At the TASK level, KSrBi (P4/nmm) shows a median optical transition energy E_med of 4.795 eV.

According to DFT-PBEsol, In5LiLa (P4/mmm, tetragonal) (remark: without LO-TO splitting) has a maximum zone-center phonon frequency (no LO-TO splitting) of 361 cm-1.

At the SevenNet-l3i5 (machine-learned potential) level, Ni2CoTa (P4/mmm, tetragonal) shows a formation energy from the elements of -0.29 eV atom⁻¹.

At the DFT-HSE06 level, MgCd2Hg2Te5 (I-4m2) (+2% uniaxial strain along [001]) shows a computed minimum direct band gap of 0.960 eV, a strain energy per atom of 1.155 meV atom⁻¹ and a uniaxial tensile stress (negative in compression) of 0.526 GPa.

At the PBEsol+D3(BJ) level, GaAl3NPAs2 (Cm, monoclinic) shows a computed minimum direct band gap of 0.556 eV.

When unstrained AlCu (η, C2/m) is measured, the density is 5.31 g/cm³. According to DFT-r2SCAN, eta2-AlCu (C2/m) (+2.25% biaxial strain in the (001) plane) has a lattice parameter a of 12.24 Å, a cell length b of 4.160 Å, a lattice parameter c of 6.835 Å, a density ρ of 5.329 g/cm^3, an average nearest-neighbor distance of 2.458 Å and a shortest Cu–neighbor distance in the first coordination shell of 2.405 Å.

According to DFT-r2SCAN, Ni2VSi (Pmc21) has a cell volume per atom of 11.7 Å³ per atom.

According to WC, Cu2LuMg (Fm-3m, cubic) has a cell volume per atom of 17.0 Å³ per atom.